Formula & Space group & Theory & Result \\
\hline
Sc$_{3}$ON$_{2}$ & Immm, #71 & DFT-r2SCAN & shear modulus 157 GPa; Young's modulus 376 GPa; Poisson ratio 0.20; density 4.42 g/cm³; hydrostatic bulk modulus 206 GPa; universal anisotropy index 0.00 \\
TlAgTiF$_{6}$ & P3, #143 & DFT-r2SCAN & hole mass (in the ab plane) 19 m_e \\